First-principles data

| Compound | Case | Theory | Distance from the F atom to its nearest neighbour, Pb (charge +1) [Å] | Displacement of the F atom from the lattice site (charge +1) [Å] |
|---|---|---|---|---|
| B1 PbS | fluorine-on-sulfur substitution (F_S) | r2SCAN+rVV10 | 2.56 | 0.69 |